Calculated properties

| formula | symmetry | case | method | calculated largest energy gap near the Fermi level [eV] | calculated E_gap (HOMO-LUMO) [eV] |
|---|---|---|---|---|---|
| HgZn3S3Se | #160 | neutral selenium-on-sulfur antisite defect (Se_S) (site 5 of 6), 48-atom host supercell | ωB97X | 6.190 | 6.190 |